First-principles data

crystal	space group	case	theory	remark	result
tetragonal FLaPRh (100) surface	P4/nmm	3.9 Å thick	DFT-PBEsol	-	theoretical bandgap 0.00 eV
orthorhombic Cu₃O₆V (110) surface	Cmc2₁	13.2 Å thick	DFT-r2SCAN	-	maximum local spin moment 0.662 Bohr magnetons
orthorhombic MoV₃	Cmcm	-	DFT-PBEsol	-	volume 13.5 Å³ per atom
ZnIn2S2Se2	P1	Ni substituting for Zn, 1 in 5	DFT-r2SCAN	-	net spin magnetisation per cell 2 Bohr magnetons; maximum local spin moment 1.423 Bohr magnetons
Sc3Ru2Ir	P-3m1	(10-10) surface, 7.8 Å film	PET-OMat-S (machine-learned potential)	-	E_surf 2.04 J m-2
orthorhombic CrF₈Mn₂Sr	Cmmm	-	DFT-HSE06	not the ground state	net magnetic moment μ 1.17 Bohr magnetons per atom
monoclinic C₂N₃Ti₈	C2/m	neutral N vacancy defect (VN) (site 2 of 2), 26-site supercell	DFT-r2SCAN	-	average outward displacement of the defect's nearest neighbors 0.057 angstrom; largest displacement magnitude among host-lattice atoms 0.074 angstrom
RhCoZnGa	F-43m	-	r2SCAN+SOC	-	electronic density of states near the Fermi level (within about 0.4 eV) 0.485 states/eV per atom